gaseous GeH3(CF3)⁻, doublet, anion of: (trifluoromethyl)germane
functional: ωB97X-D3(BJ)
remark: the ion is at best metastable
highest hydrogen atomic spin population (Hirshfeld): 0.20
sum of Hirshfeld atomic spin populations over the trifluoromethyl ligand: 0.24

gaseous GeH3Cl⁺, doublet, cation of: chlorogermane
functional: ωB97X-D3(BJ)
highest hydrogen atomic spin population (Hirshfeld): 0.23
spin population (Hirshfeld) of the chlorine atom: 0.59

gaseous SnH3(NCO)⁻, doublet, anion of: trihydrido(isocyanato)tin
functional: ωB97X-D3(BJ)
highest hydrogen atomic spin population (Hirshfeld): 0.17
Hirshfeld spin population on the isocyanato ligand: 0.17

gaseous SbH2F⁻, doublet, anion of: fluorodihydridoantimony
functional: ωB97X-D3(BJ)
highest hydrogen atomic spin population (Hirshfeld): 0.07
spin population (Hirshfeld) of the fluorine atom: 0.11

gaseous SiH3Br⁺, doublet, cation of: bromosilane
functional: ωB97X-D3(BJ)
highest hydrogen atomic spin population (Hirshfeld): 0.05
spin population (Hirshfeld) of the bromine atom: 0.90

gaseous SiH3(CF3)⁻, doublet, anion of: (trifluoromethyl)silane
functional: ωB97X-D3(BJ)
remark: the ion is at best metastable
highest hydrogen atomic spin population (Hirshfeld): 0.16
sum of Hirshfeld atomic spin populations over the trifluoromethyl ligand: 0.20

gaseous SiH2F2⁺, doublet, cation of: difluorosilane
functional: ωB97X-D3(BJ)
highest hydrogen atomic spin population (Hirshfeld): 0.62
Hirshfeld ρs per F atom: 0.04

gaseous SnH3Cl⁻, doublet, anion of: chlorotrihydridotin
functional: ωB97X-D3(BJ)
highest hydrogen atomic spin population (Hirshfeld): 0.15
spin population (Hirshfeld) of the chlorine atom: 0.19

gaseous SnH3(CF3)⁻, doublet, anion of: trihydrido(trifluoromethyl)tin
functional: ωB97X-D3(BJ)
highest hydrogen atomic spin population (Hirshfeld): 0.20
sum of Hirshfeld atomic spin populations over the trifluoromethyl ligand: 0.24